Computed values

Crystal & Symmetry & Functional & Remark & Energy of mixing from In2NbVO8 and In2NbPO8 in the Amm2 structure [meV/atom] \\
\hline
In$_4$Nb$_2$VPO$_{16}$ & Imm2, #44 & LDA+U & doubtful: it includes the strain energy of another functional's geometry & 3.657 \\